First-principles data

Sc6SnSe5 in C2/m, neutral tin-on-selenium antisite defect (Sn_Se) (site 1 of 3), calculated in a cell of 36 atoms by r2SCAN+D3(BJ) -> average DOS within approximately ±0.4 eV of the Fermi level 0.472 states/eV per atom
TaNb2WS8 in Imm2, neutral niobium vacancy (V_Nb), 24-atom host supercell, chemical potentials taken from the elemental phases by rVV10 -> formation energy 5.2 eV
ZrBi in P213, neutral Zr vacancy, 32-atom cell by r2SCAN -> avg. 1NN radial relaxation around the defect (+ outward, − inward) -0.004 Å, greatest distance moved by any host atom 0.086 Å
CaPd4Sn2 in I4/mcm by PET-OMat-S (machine-learned potential) -> formation energy -0.7 eV atom⁻¹